DFT results

single Cu adatom at an A-type step on Cu(111) by r2SCAN+rVV10 (remark: this method missed its lab check on barriers) → hopping barrier on the upper terrace 0.065 eV, hopping barrier along the step's foot 0.348 eV, barrier for descending the step by a hop, from its upper edge 0.638 eV, Ehrlich-Schwoebel barrier by a hop (descent saddle less terrace saddle) 0.576 eV, barrier for descending the step by exchange, from its upper edge 0.431 eV, Ehrlich-Schwoebel barrier by exchange (descent saddle less terrace saddle) 0.369 eV
single Ir adatom at an Bi-substituted A-type step of Ir(111), with every second edge atom replaced by Bi by RPBE (remark: the same calculation in r2SCAN+rVV10 missed its lab check on barriers; the adatom is metastable, as it's lower once it enters or rearranges the surface; it may sink or react before it hops; the added element's arrangement is assumed) → hopping barrier on the upper terrace 0.339 eV, hopping barrier along the step's foot 0.800 eV
single Rh adatom at an Ru-substituted A-type step of Rh(111), with every second edge atom replaced by Ru by RPBE (remark: the same calculation in r2SCAN+rVV10 missed its lab check on barriers; the slab's magnetism may be an artefact; the added element's arrangement is assumed) → hopping barrier on the upper terrace 0.240 eV, hopping barrier along the step's foot 0.828 eV, barrier for descending the step by a hop, from its upper edge 0.464 eV, Ehrlich-Schwoebel barrier by a hop (descent saddle less terrace saddle) 0.007 eV, barrier for descending the step by exchange, from its upper edge 0.409 eV, Ehrlich-Schwoebel barrier by exchange (descent saddle less terrace saddle) -0.048 eV
single Ru adatom at an A step (with a square microfacet), with Ti in every third site of its edge, of Ru(0001) by r2SCAN+rVV10 (remark: this method missed its lab check on barriers; the adatom is metastable, as it's lower once it enters or rearranges the surface; the slab's magnetism may be an artefact; the added element's arrangement is assumed) → hopping barrier on the upper terrace 0.553 eV, hopping barrier along the step's foot 1.217 eV, barrier for descending the step by a hop, from its upper edge 0.981 eV, Ehrlich-Schwoebel barrier by a hop (descent saddle less terrace saddle) 0.500 eV, barrier for descending the step by exchange, from its upper edge 0.288 eV, Ehrlich-Schwoebel barrier by exchange (descent saddle less terrace saddle) -0.193 eV